{"formula": "triclinic Ge₅S₂SeTe₂", "sg": "P1", "case": "neutral Ge-on-Se antisite defect (Ge_Se), relative to the pure elements, supercell of 50 atoms", "xc": "r²SCAN", "remark": "doubtful: it includes the strain energy of another functional's geometry", "defect formation enthalpy ΔHf [eV]": 1.30}
{"formula": "orthorhombic Ca₄Bi₆O₁₃", "sg": "Amm2", "case": "neutral interstitial Li atom (Liᵢ), relative to the pure elements, supercell of 46 atoms", "xc": "r²SCAN+D3(BJ)", "remark": "doubtful", "defect formation enthalpy ΔHf [eV]": -0.41}
{"formula": "cubic Np₃Se₄", "sg": "I-43d", "case": "neutral Np vacancy (V_Np), Np-rich limit, 28-atom supercell", "xc": "GGA-PBEsol", "remark": "doubtful", "defect formation enthalpy ΔHf [eV]": 0.54}
{"formula": "triclinic Sn₃Ge₄", "sg": "P-1", "case": "neutral Sn self-interstitial (Snᵢ), Ge-rich limit, 28-atom supercell", "xc": "LDA", "remark": "doubtful: it includes the strain energy of another functional's geometry", "defect formation enthalpy ΔHf [eV]": 2.13}
{"formula": "trigonal TaPt₂S₃Se₃", "sg": "P3m1", "case": "neutral interstitial O atom (Oᵢ), relative to the pure elements, supercell of 36 atoms", "xc": "r²SCAN+D3(BJ)", "defect formation enthalpy ΔHf [eV]": -0.91}
{"formula": "La6OsI10", "sg": "P-1", "case": "neutral Os interstitial, 34-atom cell, from the pure elements", "xc": "PET-OMat-S+D3(BJ) (machine-learned potential)", "defect formation enthalpy ΔHf [eV]": 2.39}
{"formula": "hexagonal IrGa₂", "sg": "P-62m", "case": "neutral Ga vacancy (V_Ga) (13-fold site), Ga-rich limit, 27-atom supercell", "xc": "GGA-PBEsol", "defect formation enthalpy ΔHf [eV]": 1.17}
{"formula": "MgAg5Ga6", "sg": "C2/m", "case": "neutral Mg-on-Ag antisite (next to 6 Ag and 6 Ga), 36-atom cell, from the pure elements", "xc": "HSE06", "remark": "doubtful: it includes the strain energy of another functional's geometry", "defect formation enthalpy ΔHf [eV]": -0.30}
{"formula": "tetragonal HfMnPd₆", "sg": "P4/mmm", "case": "neutral Pd-on-Mn antisite defect (Pd_Mn), relative to the pure elements, supercell of 32 atoms", "xc": "r²SCAN+rVV10", "defect formation enthalpy ΔHf [eV]": 1.53}
{"formula": "orthorhombic CaHfO₃", "sg": "Imma", "case": "neutral O vacancy (V_O) (3-fold site), relative to the pure elements, supercell of 30 atoms", "xc": "GGA-PBEsol", "defect formation enthalpy ΔHf [eV]": 6.81}
{"formula": "orthorhombic ordered CoGa₀.₂₅Al₀.₇₅", "sg": "Pmmm", "case": "neutral Al vacancy (V_Al) (site 1 of 2), relative to the pure elements, supercell of 32 atoms", "xc": "optPBE-vdW", "defect formation enthalpy ΔHf [eV]": 2.91}
{"formula": "La2CuMn3Ge4", "sg": "P-4m2", "case": "neutral La-on-Mn antisite (site 1 of 3), 30-atom cell, from the pure elements", "xc": "PET-OMat-S (machine-learned potential)", "defect formation enthalpy ΔHf [eV]": 1.57}
{"formula": "hexagonal Ca₂AgZn₂P₃", "sg": "P6₃/mmc", "case": "neutral P-on-Ag antisite defect (P_Ag), relative to the pure elements, supercell of 48 atoms", "xc": "PET-OMat-S (machine-learned potential)", "defect formation enthalpy ΔHf [eV]": 1.01}
{"formula": "rhombohedral Nb₂AuC", "sg": "R-3m", "case": "neutral Au vacancy (V_Au), relative to the pure elements, supercell of 28 atoms", "xc": "r²SCAN+SOC", "remark": "doubtful: it includes the strain energy of another functional's geometry", "defect formation enthalpy ΔHf [eV]": 2.05}
{"formula": "triclinic Re₄Al₁₁", "sg": "P-1", "case": "neutral Al vacancy (V_Al) (site 4 of 6), Re-rich limit, 30-atom supercell", "xc": "HSE06", "remark": "doubtful: it includes the strain energy of another functional's geometry", "defect formation enthalpy ΔHf [eV]": 2.40}
{"formula": "Hg3Zn5S4Te4", "sg": "Pm", "case": "neutral Hg vacancy (next to 4 S), 32-atom cell, from the pure elements", "xc": "HSE06", "remark": "doubtful: it includes the strain energy of another functional's geometry", "defect formation enthalpy ΔHf [eV]": 2.52}